Calculated properties

1. reaction [Pd(HSO<sub>4</sub>)(H<sub>2</sub>O)<sub>3</sub>]⁺(aq) ⇌ [Pd(SO<sub>4</sub>)(H<sub>2</sub>O)<sub>3</sub>](aq) + H⁺(aq), ligand, in any protonation state: sulfate: r²SCAN-D4/SMD//B3LYP-D4 with no outer waters and a literature proton hydration energy (remark: the same calculation in ωB97M-V/SMD missed its lab check; the method's mean absolute error on like measurements is 4.0 log units) acidity constant pK_a at 25 °C -7.3